{"formula": "fcc Au(100)/tetragonal Pb2ZrTiO6(110) [perovskite (100)]", "xc": "r2SCAN+rVV10", "smallest cross-interface atomic separation [angstrom]": 2.45, "interface dipole barrier [eV]": 1.42}
{"formula": "cubic ScPd3(110)/spinel Ag2MoO4(110)", "xc": "r2SCAN+rVV10", "smallest cross-interface atomic separation [angstrom]": 2.01, "interface dipole barrier [eV]": -1.22}
{"formula": "hexagonal Cd(0001)/cubic La2Hf2O7(110)", "xc": "r2SCAN+rVV10", "smallest cross-interface atomic separation [angstrom]": 2.35, "interface dipole barrier [eV]": 1.06}
{"formula": "MAX-phase V2GaC(0001)/cubic Ge(111)", "xc": "r2SCAN+rVV10", "smallest cross-interface atomic separation [angstrom]": 2.48, "interface dipole barrier [eV]": -0.02}